Computed values

r²SCAN predicts that the InCa2LiGe2(101) surface in Pnma (Li-terminated, with LiGe beneath) has a surface energy of 0.95 J m-2. r²SCAN gives the MoWO6(100) surface in Amm2 (terminated by a half-occupied layer of O, with MoO2 beneath and, on the other side, terminated by a half-occupied layer of O, with WO2 beneath) a mean E_surf of 0.86 J m-2 and an average of the principal surface stresses (mean of both faces, tension positive) of 4.2 N/m. r²SCAN+rVV10 gives a random solid solution of Zn0.886Mg0.114Te in P63mc a ΔEf of -0.58 eV/atom. r²SCAN predicts that Mn3P in I-4 has a ΔEf of -0.39 eV/atom. HSE predicts that H in an interstitial position in AlGaN2 in Pmc21 has a transition level ε(−/+) measured from the VBM of 3.08 eV and a transition level ε(−/+) measured down from the CBM of 1.29 eV. HSE predicts that In on the Sn site in Sn2OCN2 in Pccn (remark: further charges may be stable) has a transition level ε(0/+) measured from the VBM of 0.24 eV, a donor ionization energy (0/+) of 1.75 eV, an acceptor ionization energy (−/0) of 0.33 eV and a transition level ε(−/0) measured down from the CBM of 1.66 eV. HSE gives the Ta–vacancy complex (Ta_W–V_W) in 2H-WS2 a spin magnetic moment in the -1 charge state of 0 Bohr magnetons and a spin magnetic moment in the -2 charge state of 1 Bohr magnetons. r²SCAN+rVV10 with HSE06 band edges gives La on the Ba site in Ba5Se4S in Immm (site 4i at 0 0 0.4) a transition level ε(0/+) measured from the VBM of 2.80 eV and a donor ionization energy (0/+) of 0.04 eV.